Relaxed structures from a DFT study of the As vacancy at the As core of the Frank partial of vacancy type in GaAs (F-43m)

They can include metastable forms and reference structures, such as a clean host or a free molecule. Learned potentials proposed many of the starting structures, and made any amorphous part.

The defect in the dipole's cell (As307Ga308, net moment 0.9 μB), relaxed in r2SCAN:
615
Lattice="21.3215 -21.2769 -1.8854 20.0624 21.2769 1.9412 0 0 16.0337" pbc="T T T"
Ga 26.289 -11.042 0.034
As 26.294 -8.584 0.032
Ga 21.706 -7.755 0.048
Ga 28.543 -7.619 0.01
As 33.075 -7.467 0.034
Ga 7.905 -6.574 0.045
As 21.714 -5.31 0.043
As 28.517 -5.209 0.02
Ga 24.015 -4.544 0.034
As 7.998 -4.09 0.032
Ga 30.562 -3.885 0.034
Ga 10.379 -3.469 -0.007
Ga 3.361 -2.953 0.037
As 24.109 -2.109 0.029
Ga 29.548 -1.699 0.035
Ga 19.558 -1.179 0.048
Ga 26.371 -1.222 0.018
Ga 13.07 -0.267 -0.005
As 19.103 -18.344 0.095
Ga 21.491 -17.582 0.1
As 21.581 -15.118 0.077
Ga 23.938 -14.339 0.068
Ga 16.945 -14.099 0.08
As 23.969 -11.876 0.053
As 17.001 -11.633 0.071
Ga 19.349 -10.949 0.065
Ga 12.433 -10.387 0.08
As 19.383 -8.5 0.058
As 12.451 -7.929 0.095
Ga 14.823 -7.378 0.059
Ga 35.279 -6.272 0.053
As 14.861 -4.948 0.052
Ga 17.207 -4.318 0.051
As 35.285 -3.743 0.051
Ga 37.643 -2.856 0.058
As 17.245 -1.904 0.065
As 3.504 -0.469 0.053
As 37.711 -0.358 0.053
Ga 9.462 7.56 1.799
As 14.092 7.595 1.921
As 9.533 10.02 1.879
As 16.306 10.997 1.95
Ga 11.689 11.319 1.916
As 27.474 -11.789 2.046
Ga 29.692 -10.635 2.023
As 29.766 -8.169 2.033
Ga 25.155 -7.768 2.039
Ga 31.899 -6.796 2.042
As 25.157 -5.317 2.036
Ga 27.416 -4.389 2.023
As 31.895 -4.282 2.038
Ga 13.752 -4.025 2.03
As 4.524 -3.824 2.035
Ga 6.917 -3.138 2.033
Ga 34.061 -2.941 2.048
As 20.693 -2.018 2.045
As 27.736 -1.957 2.025
As 13.701 -1.618 2.041
Ga 22.998 -1.248 2.036
As 7.191 -0.63 2.03
As 34.067 -0.308 2.042
Ga 4.824 0.321 2.029
Ga 31.877 0.995 2.029
As 22.985 1.179 2.034
As 16.139 1.314 2.012
Ga 25.293 1.957 2.025
Ga 18.427 2.067 2.019
As 4.965 2.822 2.024
As 32.154 3.481 2.021
Ga 34.54 4.034 2.026
As 25.297 4.365 2.019
As 18.516 4.496 2.045
Ga 27.644 4.936 2.017
Ga 20.804 5.295 2.018
As 7.35 6.184 1.954
As 34.649 6.523 2.015
As 27.722 7.371 2.005
As 20.837 7.735 1.992
Ga 30.102 7.877 2.009
Ga 16.326 8.549 1.96
Ga 23.153 8.488 1.994
As 30.125 10.337 2.001
As 23.196 10.934 1.983
Ga 25.539 11.634 1.99
Ga 18.609 11.85 1.964
As 25.595 14.088 1.982
As 18.64 14.309 1.957
Ga 20.979 15.1 1.969
As 21.051 17.561 1.963
As 22.676 -18.409 2.11
Ga 17.936 -17.491 2.098
As 25.115 -15.149 2.076
As 18.06 -15.011 2.084
Ga 20.423 -14.279 2.082
Ga 27.457 -14.29 2.05
As 20.48 -11.816 2.068
As 13.546 -11.325 2.073
Ga 22.817 -11.047 2.058
Ga 15.901 -10.71 2.075
As 22.845 -8.589 2.05
As 15.926 -8.259 2.072
Ga 18.276 -7.619 2.062
As 8.972 -7.536 2.056
Ga 11.322 -6.925 2.066
As 18.301 -5.183 2.06
Ga 20.615 -4.453 2.05
As 11.352 -4.436 2.082
Ga 16.091 -1.076 2.082
Ga 38.953 0.452 2.055
Ga 7.372 3.608 2.05
Ga 13.95 5.194 2.141
As 11.537 4.727 2.619
As 12.615 1.563 3.155
As 10.837 6.892 3.678
Ga 12.904 8.255 3.903
As 12.899 10.691 3.923
As 15.154 14.237 3.944
As 26.287 -8.582 4.046
As 12.451 -7.916 4.047
Ga 28.521 -7.587 4.029
As 33.082 -7.482 4.043
As 28.507 -5.188 4.034
Ga 24.02 -4.546 4.042
Ga 30.563 -3.882 4.039
Ga 3.364 -2.955 4.032
As 24.112 -2.111 4.04
Ga 29.55 -1.698 4.019
Ga 19.564 -1.168 4.042
Ga 26.375 -1.227 4.039
As 3.508 -0.472 4.009
Ga 1.166 0.394 4.002
As 30.537 0.503 4.038
Ga 35.36 0.513 4.039
As 26.402 1.154 4.035
As 19.519 1.261 4.049
Ga 21.826 2.017 4.023
Ga 14.877 2.078 3.957
As 35.615 3.048 4.035
Ga 3.745 3.65 4.009
As 28.734 4.127 4.04
As 21.901 4.451 4.029
Ga 31.123 4.486 4.038
Ga 24.21 5.196 4.036
Ga 17.404 5.32 4.045
As 31.208 6.947 4.018
Ga 33.574 7.49 4.022
As 24.267 7.628 3.999
As 17.429 7.758 3.988
Ga 26.608 8.289 3.986
Ga 19.724 8.575 3.998
As 26.646 10.726 3.988
As 19.749 11.026 3.976
Ga 29.021 11.276 4
Ga 15.135 11.756 3.952
Ga 22.075 11.798 3.984
As 22.128 14.256 3.974
Ga 24.483 14.981 3.986
Ga 17.471 15.121 3.957
As 17.507 17.592 3.951
Ga 19.876 18.396 3.961
As 19.972 20.874 3.955
As 19.104 -18.346 4.106
Ga 21.492 -17.586 4.114
As 21.579 -15.123 4.089
Ga 23.935 -14.344 4.082
Ga 16.943 -14.104 4.085
As 23.963 -11.879 4.066
As 17.001 -11.638 4.075
Ga 19.349 -10.951 4.072
Ga 26.277 -11.041 4.051
Ga 12.438 -10.373 4.062
As 19.385 -8.501 4.064
Ga 21.708 -7.757 4.055
Ga 14.814 -7.339 4.07
Ga 7.866 -6.613 4.062
Ga 35.281 -6.275 4.058
As 21.719 -5.312 4.051
As 14.837 -4.895 4.062
Ga 17.196 -4.321 4.066
As 7.914 -4.141 4.066
As 35.285 -3.744 4.05
Ga 37.643 -2.856 4.065
As 17.257 -1.906 4.059
Ga 12.691 -0.629 4.106
As 37.71 -0.357 4.058
As 8.541 2.62 4.081
As 15.146 4.468 4.096
Ga 10.283 -3.604 4.185
Ga 8.242 0.121 4.168
Ga 11.028 3.016 4.312
As 10.358 -1.188 4.823
Ga 28.616 1.834 4.793
Ga 9.56 7.312 5.81
As 9.602 9.866 5.844
As 7.343 6.145 5.917
As 13.992 7.514 5.946
Ga 11.693 11.293 5.928
As 27.49 -11.805 6.043
Ga 29.72 -10.672 5.965
As 29.778 -8.193 6.007
Ga 25.154 -7.764 6.05
Ga 31.899 -6.795 6.041
As 25.16 -5.313 6.046
Ga 27.417 -4.381 6.041
As 31.895 -4.278 6.045
As 4.474 -3.845 6.048
As 20.672 -2.027 6.05
As 27.756 -1.951 6.037
Ga 22.981 -1.257 6.041
Ga 4.663 0.339 6.046
Ga 31.936 0.874 6.04
As 22.931 1.17 6.024
Ga 25.213 1.917 6.022
Ga 18.352 2.102 6.044
As 4.942 2.822 6.017
As 32.151 3.418 6.031
Ga 7.365 3.598 6.042
Ga 34.525 4.025 6.037
As 25.335 4.347 6.022
Ga 27.667 5.07 6.021
Ga 20.797 5.289 6.037
As 34.646 6.516 6.029
As 27.707 7.469 6.011
As 20.853 7.732 5.998
Ga 30.105 7.897 6.015
Ga 16.247 8.505 5.982
Ga 23.164 8.485 6.002
As 30.132 10.353 6.007
As 23.19 10.927 5.991
As 16.286 10.97 5.964
Ga 25.534 11.598 5.999
Ga 18.593 11.839 5.976
As 25.57 14.051 5.993
As 18.633 14.302 5.965
Ga 20.975 15.097 5.974
As 21.051 17.559 5.966
As 22.687 -18.408 6.124
Ga 17.933 -17.491 6.106
As 25.134 -15.149 6.085
As 18.057 -15.011 6.092
Ga 20.419 -14.28 6.09
Ga 27.491 -14.312 6.06
As 20.479 -11.817 6.076
As 13.534 -11.303 6.08
Ga 22.814 -11.046 6.068
Ga 15.897 -10.717 6.074
As 22.846 -8.588 6.059
As 15.923 -8.27 6.063
As 8.975 -7.559 6.064
Ga 18.272 -7.628 6.068
Ga 11.361 -7.072 6.081
As 18.298 -5.195 6.063
As 11.413 -4.645 6.089
Ga 20.611 -4.461 6.053
Ga 13.745 -3.978 6.073
Ga 6.841 -3.157 6.071
Ga 34.077 -2.959 6.056
As 13.837 -1.532 6.094
Ga 16.191 -1.02 6.065
As 6.919 -0.632 6.103
As 34.127 -0.339 6.052
Ga 38.962 0.448 6.064
As 16.013 1.38 6.066
As 18.497 4.528 6.068
Ga 13.894 5.066 6.086
As 12.091 3.445 6.435
As 10.383 -1.173 7.346
Ga 28.613 1.836 7.266
As 10.707 6.85 7.871
Ga 12.831 8.19 7.947
As 12.879 10.653 7.942
As 26.295 -8.583 8.049
Ga 28.544 -7.618 8.028
As 28.518 -5.208 8.037
Ga 24.019 -4.544 8.047
Ga 30.563 -3.885 8.05
Ga 10.285 -3.6 7.995
As 24.118 -2.11 8.039
Ga 26.378 -1.22 8.029
Ga 8.334 0.212 7.98
Ga 1.162 0.396 8.046
As 30.531 0.505 8.037
As 26.396 1.16 8.017
As 19.559 1.258 8.015
Ga 21.857 2.015 8.033
As 35.614 3.045 8.042
Ga 3.764 3.651 8.02
As 28.73 4.131 8.01
As 21.916 4.45 8.035
Ga 31.121 4.488 8.018
Ga 24.22 5.194 8.011
As 31.206 6.949 8.019
Ga 33.569 7.505 8.026
As 24.266 7.625 8.012
As 17.445 7.774 7.985
Ga 26.606 8.282 8.033
Ga 19.738 8.581 7.993
As 26.639 10.715 8.014
As 19.75 11.029 7.983
Ga 29.011 11.262 8.012
Ga 15.114 11.747 7.961
Ga 22.074 11.794 7.992
As 15.147 14.235 7.955
As 22.114 14.248 7.984
Ga 24.463 14.964 7.991
Ga 17.468 15.122 7.966
As 17.51 17.595 7.959
Ga 19.884 18.4 7.969
As 19.997 20.878 7.964
As 19.103 -18.345 8.113
Ga 21.49 -17.582 8.119
As 21.58 -15.119 8.094
Ga 23.938 -14.34 8.084
Ga 16.944 -14.099 8.094
As 23.97 -11.876 8.07
As 17 -11.633 8.081
Ga 19.349 -10.953 8.079
Ga 26.289 -11.041 8.05
Ga 12.429 -10.387 8.098
As 19.386 -8.505 8.069
As 12.446 -7.931 8.111
Ga 21.707 -7.758 8.062
As 33.076 -7.466 8.055
Ga 14.816 -7.376 8.064
Ga 7.868 -6.627 8.064
Ga 35.28 -6.272 8.073
As 21.72 -5.313 8.054
As 14.847 -4.944 8.051
Ga 17.196 -4.327 8.064
As 7.921 -4.16 8.055
As 35.286 -3.743 8.07
Ga 3.359 -2.954 8.055
Ga 37.645 -2.857 8.076
As 17.251 -1.909 8.072
Ga 29.551 -1.699 8.051
Ga 19.564 -1.172 8.061
Ga 12.713 -0.578 8.083
As 3.498 -0.47 8.075
As 37.712 -0.359 8.071
Ga 35.361 0.511 8.064
As 8.579 2.822 8.069
As 15.107 4.518 8.13
Ga 17.381 5.343 8.081
Ga 14.949 2.111 8.186
Ga 10.729 4.343 8.226
As 12.6 1.75 8.871
Ga 9.468 7.566 9.819
As 9.535 10.024 9.903
Ga 11.692 11.319 9.939
Ga 29.689 -10.63 10.043
Ga 27.415 -4.386 10.039
As 20.71 -2.023 10.046
As 27.736 -1.954 10.041
Ga 23.011 -1.249 10.044
Ga 31.875 0.996 10.046
As 22.995 1.179 10.037
Ga 25.299 1.957 10.035
Ga 18.527 2.087 10.048
As 4.968 2.82 10.043
As 32.153 3.482 10.038
Ga 34.538 4.035 10.043
As 25.296 4.365 10.037
Ga 27.641 4.935 10.035
Ga 20.819 5.3 10.041
As 7.356 6.184 9.969
As 34.647 6.525 10.032
As 27.721 7.369 10.022
As 14.09 7.642 9.953
As 20.842 7.74 10.01
Ga 30.1 7.875 10.026
Ga 23.155 8.483 10.013
Ga 16.335 8.572 9.985
As 30.123 10.334 10.018
As 23.187 10.926 10.001
As 16.309 11.016 9.972
Ga 25.526 11.612 10.008
Ga 18.613 11.86 9.984
As 25.566 14.059 9.999
As 18.64 14.317 9.975
Ga 20.98 15.103 9.987
As 21.049 17.563 9.981
As 22.679 -18.409 10.128
Ga 17.935 -17.49 10.115
As 25.115 -15.149 10.092
As 18.059 -15.01 10.099
Ga 20.422 -14.279 10.098
Ga 27.456 -14.291 10.063
As 20.479 -11.816 10.084
As 27.473 -11.789 10.063
As 13.544 -11.324 10.092
Ga 22.816 -11.047 10.074
Ga 15.901 -10.715 10.085
As 22.845 -8.589 10.066
As 15.927 -8.266 10.076
As 29.765 -8.166 10.052
Ga 25.154 -7.768 10.055
As 8.963 -7.553 10.076
Ga 18.277 -7.63 10.071
Ga 11.311 -6.94 10.089
Ga 31.898 -6.793 10.062
As 25.157 -5.316 10.051
As 18.309 -5.197 10.06
As 11.327 -4.454 10.104
Ga 20.62 -4.458 10.058
As 31.894 -4.28 10.057
Ga 13.74 -4.107 10.063
As 4.513 -3.83 10.057
Ga 6.904 -3.156 10.06
Ga 34.06 -2.941 10.066
As 13.72 -1.714 10.054
Ga 16.097 -1.082 10.066
As 7.185 -0.645 10.062
As 34.066 -0.307 10.059
Ga 4.821 0.319 10.054
Ga 38.953 0.451 10.075
As 16.265 1.309 10.052
Ga 7.377 3.607 10.058
As 18.533 4.517 10.061
Ga 13.984 5.247 10.164
As 11.563 4.735 10.626
As 12.762 1.494 11.402
As 10.84 6.885 11.702
Ga 12.899 8.258 11.943
Ga 28.517 -7.583 12.046
As 17.29 -1.932 12.026
Ga 29.547 -1.696 12.033
Ga 19.59 -1.178 12.041
As 3.514 -0.474 12.036
Ga 1.17 0.394 12.024
Ga 21.872 2.016 12.044
Ga 15.069 2.089 11.996
Ga 3.749 3.65 12.026
As 31.207 6.946 12.036
Ga 33.572 7.49 12.04
As 24.267 7.626 12.019
As 17.434 7.765 12.008
Ga 26.607 8.284 12.006
Ga 19.728 8.579 12.016
As 12.896 10.694 11.953
As 26.641 10.719 12.006
As 19.748 11.028 11.995
Ga 29.016 11.264 12.02
Ga 15.135 11.756 11.978
Ga 22.073 11.797 12.003
As 15.154 14.237 11.966
As 22.123 14.254 11.994
Ga 24.477 14.975 12.005
Ga 17.471 15.121 11.979
As 17.508 17.592 11.971
Ga 19.877 18.396 11.982
As 19.972 20.874 11.977
As 19.104 -18.345 12.123
Ga 21.492 -17.585 12.131
As 21.578 -15.121 12.106
Ga 23.934 -14.343 12.098
Ga 16.943 -14.104 12.101
As 23.961 -11.878 12.082
As 17 -11.638 12.091
Ga 19.349 -10.951 12.088
Ga 26.275 -11.041 12.067
Ga 12.436 -10.374 12.082
As 26.285 -8.581 12.063
As 19.384 -8.502 12.079
As 12.45 -7.916 12.07
Ga 21.708 -7.757 12.071
As 33.08 -7.478 12.064
Ga 14.823 -7.375 12.087
Ga 7.868 -6.614 12.08
Ga 35.28 -6.274 12.078
As 21.719 -5.312 12.065
As 28.502 -5.184 12.052
As 14.857 -4.945 12.077
Ga 24.019 -4.545 12.057
Ga 17.209 -4.343 12.065
As 7.919 -4.139 12.09
Ga 30.559 -3.88 12.057
As 35.285 -3.743 12.069
Ga 3.364 -2.957 12.056
Ga 37.642 -2.855 12.084
As 24.112 -2.11 12.057
Ga 26.375 -1.226 12.056
Ga 12.744 -0.795 12.122
As 37.709 -0.357 12.076
As 30.535 0.504 12.055
Ga 35.359 0.514 12.056
As 26.398 1.155 12.054
As 19.583 1.251 12.068
As 8.564 2.622 12.09
As 35.614 3.049 12.051
As 28.732 4.126 12.058
As 15.161 4.482 12.12
As 21.905 4.451 12.054
Ga 31.121 4.486 12.055
Ga 24.212 5.196 12.058
Ga 17.42 5.33 12.067
Ga 10.287 -3.599 12.229
Ga 8.269 0.124 12.188
Ga 11.05 3.055 12.349
Ga 28.612 1.833 12.813
As 10.395 -1.171 12.871
Ga 9.554 7.315 13.823
As 7.341 6.146 13.931
As 9.599 9.866 13.863
Ga 29.714 -10.669 13.981
As 29.775 -8.191 14.023
Ga 16.242 -1.07 14.028
Ga 25.22 1.915 14.049
As 4.954 2.823 14.031
As 32.151 3.418 14.047
As 25.338 4.346 14.043
Ga 27.668 5.069 14.041
As 34.646 6.516 14.045
As 13.989 7.474 13.973
As 27.708 7.468 14.03
As 20.849 7.727 14.016
Ga 30.105 7.895 14.034
Ga 16.241 8.481 14.008
Ga 23.161 8.483 14.022
As 30.131 10.35 14.027
As 23.188 10.925 14.009
As 16.283 10.952 13.986
Ga 11.688 11.297 13.952
Ga 25.533 11.597 14.016
Ga 18.589 11.828 13.997
As 25.57 14.051 14.012
As 18.631 14.294 13.986
Ga 20.973 15.092 13.995
As 21.051 17.556 13.987
As 22.69 -18.407 14.139
Ga 17.933 -17.49 14.123
As 25.132 -15.148 14.1
As 18.057 -15.009 14.109
Ga 20.418 -14.278 14.107
Ga 27.489 -14.312 14.077
As 20.477 -11.814 14.095
As 27.487 -11.805 14.059
As 13.536 -11.305 14.097
Ga 22.812 -11.044 14.086
Ga 15.9 -10.724 14.096
As 22.842 -8.586 14.078
As 15.927 -8.279 14.089
Ga 25.151 -7.763 14.067
As 8.982 -7.551 14.082
Ga 18.274 -7.628 14.085
Ga 11.364 -7.058 14.106
Ga 31.895 -6.791 14.059
As 25.155 -5.312 14.065
As 18.3 -5.195 14.079
As 11.43 -4.625 14.126
Ga 20.613 -4.462 14.069
Ga 27.413 -4.379 14.061
As 31.893 -4.274 14.062
Ga 13.779 -4.036 14.088
As 4.486 -3.842 14.068
Ga 6.856 -3.143 14.092
Ga 34.075 -2.956 14.073
As 20.671 -2.029 14.068
As 27.752 -1.951 14.058
As 13.906 -1.614 14.096
Ga 22.98 -1.258 14.06
As 6.959 -0.621 14.13
As 34.126 -0.338 14.068
Ga 4.688 0.34 14.066
Ga 38.961 0.45 14.081
Ga 31.935 0.875 14.057
As 22.941 1.169 14.057
As 16.115 1.33 14.059
Ga 18.422 2.091 14.058
Ga 7.378 3.601 14.056
Ga 34.524 4.026 14.054
As 18.488 4.515 14.093
Ga 13.888 5.016 14.125
Ga 20.789 5.286 14.063
As 12.137 3.338 14.507
Ga 28.613 1.835 15.287
As 10.588 -0.986 15.407
As 10.702 6.837 15.879
Ga 8.402 0.229 15.999
As 26.398 1.158 16.045
Ga 3.768 3.652 16.035
As 28.733 4.131 16.028
Ga 31.123 4.487 16.036
Ga 24.219 5.195 16.029
As 31.208 6.948 16.037
Ga 33.57 7.504 16.043
As 24.267 7.626 16.03
As 17.405 7.683 16.004
Ga 12.833 8.175 15.964
Ga 19.702 8.535 16.01
As 12.877 10.64 15.958
As 26.641 10.72 16.032
As 19.735 10.995 16.001
Ga 29.014 11.268 16.031
Ga 15.112 11.739 15.978
Ga 22.062 11.78 16.01
As 15.146 14.229 15.972
As 22.114 14.239 16.002
Ga 24.466 14.965 16.011
Ga 17.466 15.119 15.984
As 17.509 17.593 15.976
Ga 19.883 18.399 15.987
As 19.996 20.877 15.981
Ga 1.165 0.397 16.059
As 30.532 0.503 16.055
Ga 35.361 0.512 16.081
As 19.557 1.251 16.057
Ga 14.692 1.788 16.056
Ga 21.853 2.012 16.065
As 8.584 2.84 16.093
As 35.614 3.046 16.058
As 21.915 4.447 16.055
Ga 17.287 5.22 16.111
Ga 26.607 8.286 16.051
Ga 10.738 4.346 16.238
As 14.995 4.28 16.167
